Calculated properties

Compound & System & Theory & Remark & Free-surface segregation energy from a substitutional site in bulk Rh (negative if bound) (solute at its most stable site on either fracture surface) [eV] \\
\hline
Sn solute atom at the [001] symmetric tilt Σ5 (210) grain boundary in face-centred cubic Rh & one solute atom per 0.81 nm² & r2SCAN & not checked against measurements; the host has moments that may be an artifact & -1.87 \\